Computed values

V₃AlH₃ (space group No. 223) by r²SCAN => minimum V–H interatomic distance 1.76 Å, minimum V–Al interatomic distance 2.79 Å
Hf₂FeRh (space group No. 225) by r²SCAN => minimum Hf–Fe interatomic distance 2.78 Å, minimum Hf–Rh interatomic distance 2.78 Å
V₂CrRh (space group No. 123) by r²SCAN => minimum V–Cr interatomic distance 2.53 Å, minimum V–Rh interatomic distance 2.62 Å
DyTlPo₂ (space group No. 166) by r2SCAN+rVV10 => minimum Dy–Po interatomic distance 3.16 Å, minimum Tl–Po interatomic distance 3.47 Å